compound, space group, system, method, remark, result
Mo4W5, C2/m, -2% biaxial strain in the (001) plane, EAM (force field), -, energy difference ΔE with respect to the unstrained lattice 21.27 meV per atom; mean in-plane stress σ∥ (positive = tensile) -10.89 GPa
Sr2RhCoSi2, P-4m2, +2.4% biaxial strain in the (001) plane, DFT-r2SCAN, doubtful, energy difference ΔE with respect to the unstrained lattice 12.04 meV per atom